First-principles data

HSE06+D3(BJ) predicts that a Sb-on-Te substitution in trigonal Nb2CSTe (P3m1, No. 156) (1 in every 7 substituted) has a theoretical gap between filled and empty levels of 0.000 eV.
PBE0 predicts that a neutral In vacancy in InAl4P5 (I-4m2) (50-atom cell) has a theoretical widest gap near the Fermi level of 1.248 eV, a theoretical gap between filled and empty levels of 0.000 eV, a net spin moment of the cell of 1 μB and a largest spin moment on one atom of 0.135 μB.
DFT-HSE06 predicts that an As-on-Ge substitution in hexagonal Rh6HfGe3P (P-6m2, No. 187) (1 in every 9 substituted) (remark: doubtful: it includes the strain energy of another functional's geometry) has a substitution energy of 0.16 eV.
DFT-PBEsol gives tetragonal CuIr8 (I4/mmm, No. 139) a density of states within about 0.2 eV of the Fermi level of 1.108 states/eV per atom.
BEEF-vdW gives a neutral vacant Ti site (next to 4 Rh and 10 Ti) in orthorhombic RhTi2 (Cmcm, No. 63) (calculated in a cell of 36 atoms) a density of states within about 0.4 eV of the Fermi level of 1.011 states/eV per atom.
optPBE-vdW gives a Ga-on-Sb substitution (8-fold site) in hexagonal TiLa3Sb5 (P6_3/mcm, No. 193) (1 in every 20 substituted) a density of states within about 0.4 eV of the Fermi level of 0.451 states/eV per atom.
DFT-r2SCAN predicts that cubic TaCs2Br6 (Fm-3m, No. 225) has a lattice constant a of 10.85 Å, a density of 4.823 g/cm³, a mean distance to the nearest neighbour of 2.852 Å and a shortest distance between two atoms of 2.570 Å.
DFT-HSE06 gives a neutral Hg vacancy (site 2 of 3) in Hg3ZnSe2Te2 (Pm) (32-atom cell, from the pure elements) a formation energy of 1.46 eV.